Simulation summary

Calculations on a Sn atom (in C3H9Sn; bonded to 3 C, and to O of the surface) of the adsorbed product of the step O-H* + SnMe4 → O-SnMe3* + CH4 on hydroxylated wurtzite ZnO(0001) with a bridging OH density of 5.6 × 10¹⁴ cm⁻² (θ = 0.92 nm⁻²) with HSE06 ΔSCF on r2SCAN+rVV10 geometries (remark: not checked against measurements; the slab has an unscreened polarization field; the product may have lower forms) yield a core-level Sn 3d5/2 binding-energy shift (relative to Sn bonded to 4 C in gaseous SnMe4) of -1.28 eV.
With r2SCAN, we obtain for a complex of hydrogen with silicon-site nitrogen close to where HfO2 meets (001)-oriented Si (depth 1.8 Å in the Si, upper (001) face against HfO2, interface 1) (remark: one site in one model; its depth differs with its charge; this method missed its lab check) a N-H bond length, charge state 0 of 1.035 angstrom, a harmonic N-H stretch frequency at charge 0 of 3162 cm⁻¹, an anharmonic ν̃(N–H) stretch, charge state 0 of 2913 cm⁻¹, a harmonic N-D stretching-mode wavenumber in the 0 charge state of 2310 cm⁻¹ and an anharmonic stretch wavenumber of the N-D bond, charge 0 of 2179 cm⁻¹.
With HISS, we obtain for an O3≡Ge• dangling bond near the GeO2/Ge(110) interface (2.0 Å into a-GeO2 from interface 2, EF = E_VBM(Ge), H2 molecule reference) (remark: one site in one model; not checked against measurements) an E_form(q = +1) with respect to the H-passivated site of 1.33 eV, an E_form(q = 0) with respect to the H-passivated site of 1.33 eV and an E_form(q = -1) with respect to the H-passivated site of 2.17 eV.
With RPBE, we obtain for tetragonal MoSi2(110) ∥ α-quartz SiO2(0001) (O-terminated) coincidence interface with Mn on an Si site (1 solute per 1.59 nm², 9:7 surface unit cell match, twist angle 19°, SiO2 strain 4.4% and 4%) (remark: the same calculation in r2SCAN missed its lab check; an idealized interface, with no sites tried inside the SiO2; the partner has distorted; the fracture surfaces are metastable; a lower, rearranged form isn't counted; the conductor would break within itself first; the bare oxygen-rich face may have a lower form) a ΔW_sep per solute atom (Rice-Wang), solute on the MoSi2 fracture surface, negative for embrittlement of -0.18 eV.
With r2SCAN on r2SCAN+rVV10 geometries, we obtain for reacted XeF2 (split into Xe (with no bond to the surface) and 2 × F (on Al)) on clean Al(111) surface (θ = 0.91 nm⁻²) (remark: other products may be lower) a work function after adsorption of 4.81 eV.
Calculations on an ordered monolayer of the amine C4H11N (R-NH2 → RNH2*, R = butyl) on bare Re(0001) surface (surface density 4.36 molecules per nm², 2 in each cell) with rev-vdW-DF2 (remark: not checked against measurements) yield a ΔE_rxn per molecule (vs uncoated surface + gas, negative if favourable) of -1.24 eV, a monolayer formation energy per unit area from the uncoated surface and the gas (negative if favourable) of -5.4 eV/nm² and a WF of the uncoated surface of 5.28 eV.
Calculations on tungsten substituting for hafnium paired with silicon substituting for hafnium in monoclinic HfO2 (P21/c, No. 14) (charge +1, spin 1/2, about C1 symmetry, nucleus: O with 1 W at 1.99 Å and 2 Hf at 2.10 to 2.14 Å, 1.99 Å from the atom with the most spin) with r2SCAN on HSE06 geometries (remark: in a test radical the isotropic part was over 25% off the all-electron value) yield a ¹⁷O hyperfine coupling (Axx + Ayy + Azz)/3 of -2.62 MHz and a ¹⁷O anisotropic HFCC A_aniso (A∥ = A_iso + 2A_aniso) of -5.43 MHz.
Calculations on nitrogen substituting for oxygen paired with aluminum substituting for magnesium in periclase (MgO) (charge +1, spin 1/2, about C2v symmetry, nucleus: O with 1 Al at 1.99 Å and 5 Mg at 2.10 to 2.24 Å, 2.81 Å from the atom with the most spin, mean of 4 alike) with HSE06 yield an oxygen-17 hyperfine interaction tensor eigenvalue closest to zero of 0.69 MHz, a principal component of A(¹⁷O) with the second-largest magnitude of 0.74 MHz, a ¹⁷O principal hyperfine coupling constant (largest in magnitude) of -7.00 MHz and an A_iso^core(¹⁷O) of 1.82 MHz.